Ta5NbC6 in C2/m by r2SCAN, from the optical spectrum -> Drude plasma energy ħω_p 7.26 eV
orthorhombic SrLa3Te4 (strontium lanthanum telluride) in Cmmm, wavelength: 633, thickness: 10 by PBEsol, from the optical spectrum -> Drude plasma energy ħω_p 3.87 eV